[r²SCAN] Sr2MgZn (space group P4/mmm): average QTAIM atomic volume of Sr = 23.8 Å3, average QTAIM atomic volume of Mg = 44.5 Å3, average QTAIM atomic volume of Zn = 39.4 Å3
[r2SCAN+rVV10] Rb2CmCl5 (space group Pnma): average QTAIM atomic volume of Rb = 26.3 Å3, mean atomic basin volume of curium from Bader analysis = 19.1 Å3, average QTAIM atomic volume of Cl = 31.7 Å3
[r2SCAN+U] CuSnTeO6 (space group C2/c): average QTAIM atomic volume of Cu = 10.2 Å3, average QTAIM atomic volume of Sn = 10.0 Å3, average QTAIM atomic volume of Te = 8.5 Å3, average QTAIM atomic volume of O = 12.9 Å3
[r²SCAN] Sc5NCl8 (space group C2/m): average QTAIM atomic volume of Sc = 10.7 Å3, average QTAIM atomic volume of N = 15.9 Å3, average QTAIM atomic volume of Cl = 27.5 Å3
[r²SCAN] Co13Pt3 (space group P-6m2): average QTAIM atomic volume of Co = 10.5 Å3, average QTAIM atomic volume of Pt = 17.1 Å3
[r2SCAN+U] K3Cr3TiO8 (space group R-3m): average QTAIM atomic volume of K = 16.7 Å3, average QTAIM atomic volume of Cr = 8.0 Å3, average QTAIM atomic volume of Ti = 6.8 Å3, average QTAIM atomic volume of O = 13.4 Å3
[r²SCAN] Y2AgSn (space group P2_1/m): average QTAIM atomic volume of Y = 18.4 Å3, average QTAIM atomic volume of Ag = 30.5 Å3, average QTAIM atomic volume of Sn = 37.9 Å3
[r²SCAN] NbPtZn (space group Immm): average QTAIM atomic volume of Nb = 13.8 Å3, average QTAIM atomic volume of Pt = 20.1 Å3, average QTAIM atomic volume of Zn = 12.0 Å3
[r²SCAN] YSc3Rh2 (space group Pmc2_1): average QTAIM atomic volume of Y = 17.1 Å3, average QTAIM atomic volume of Sc = 12.8 Å3, average QTAIM atomic volume of Rh = 35.2 Å3
[r2SCAN+rVV10] CsKAs2P (space group Fmmm): average QTAIM atomic volume of Cs = 41.0 Å3, average QTAIM atomic volume of K = 21.9 Å3, average QTAIM atomic volume of As = 35.9 Å3, average QTAIM atomic volume of P = 33.3 Å3
[r²SCAN] La2Cu4Zn5 (space group Fmmm): average QTAIM atomic volume of La = 22.4 Å3, average QTAIM atomic volume of Cu = 16.4 Å3, average QTAIM atomic volume of Zn = 16.6 Å3
[r2SCAN+rVV10] Ba2AuZnN (space group P2_1/m): average QTAIM atomic volume of Ba = 28.1 Å3, average QTAIM atomic volume of Au = 36.6 Å3, average QTAIM atomic volume of Zn = 17.9 Å3, average QTAIM atomic volume of N = 18.7 Å3
[r²SCAN] LiYSiO4 (space group P2_1/c): average QTAIM atomic volume of Li = 3.2 Å3, average QTAIM atomic volume of Y = 12.5 Å3, average QTAIM atomic volume of Si = 2.8 Å3, average QTAIM atomic volume of O = 16.1 Å3
[r2SCAN+rVV10] SrCa2YSe4 (space group P2/m): average QTAIM atomic volume of Sr = 18.3 Å3, average QTAIM atomic volume of Ca = 13.9 Å3, average QTAIM atomic volume of Y = 16.6 Å3, average QTAIM atomic volume of Se = 36.4 Å3
[r²SCAN] PuRhGa (space group P-62m): average QTAIM atomic volume of Pu = 20.1 Å3, average QTAIM atomic volume of Rh = 20.7 Å3, average QTAIM atomic volume of Ga = 16.2 Å3
[r²SCAN] Sc2ZnSn (space group P4/mmm): average QTAIM atomic volume of Sc = 13.2 Å3, average QTAIM atomic volume of Zn = 23.2 Å3, average QTAIM atomic volume of Sn = 32.0 Å3